First-principles data

When the etch step (*NH)SiF(CH3)2 + H2O(g) → *NH2 + SiF(CH3)2(OH)(g) (H2O breaking the last Si-N back bond) on α-cristobalite SiO2(101) with 4.9 single silanols per nm² (1.63 nm² cell) is calculated with rev-vdW-DF2//r2SCAN+rVV10 (remark: r2SCAN+rVV10 missed its lab check on barriers), the activation barrier (from the adsorbed state) is 1.09 eV, the transition-state energy (relative to the separated reactants) is 0.56 eV and the reverse barrier (from the adsorbed products) is 1.24 eV.

When the etch step (*Ge)2GeH2 + H(g) → (*Ge)GeH3 + *Ge• (H• breaking the Ge-Ge back bond; once the site has reacted with 1 H2) on Ge(100)-(2×1):H with one H per dimer atom (1.28 nm² slab model) is calculated with r2SCAN+rVV10 (remark: this method missed its lab check on barriers; for an etchant aimed at that atom, though a free one may go elsewhere; no saddle was found; semilocal DFT tends to lower or remove radicals' barriers), the activation barrier (from the start of the path) is 0.00 eV.

We ran r2SCAN+rVV10 on the etch step (*Si)SiH3 + *Si-H → *Si-*Si + SiH4(g) (SiH4 leaving, with a neighbour's H; once the site has reacted with 2 H2) on Si(110) with a monolayer of H (one on each outermost Si atom) (1.25 nm² slab model) (remark: this method missed its lab check on barriers; a higher saddle may lie on the way; the saddle covers only part of the step) and found that its activation barrier is 1.52 eV.

We ran HSE06-D3(BJ)//r2SCAN+rVV10 on the etch step (*N)2(*NH)Si(OH) + HF(g) + H2O(g) → (*N)2SiF(OH)···*NH2 + H2O(g) (HF adding across the Si-N back bond (to *NH), with H2O as the proton's relay) on NH₂/NH-terminated β-Si₃N₄(0001) (6.0 NH₂/nm², 6.0 NH/nm²) (1.50 nm² slab model) (remark: r2SCAN+rVV10 missed its lab check on barriers; a proton is already shared or passed in the adsorbed state) and found that its activation barrier (from the adsorbed state) is 1.36 eV.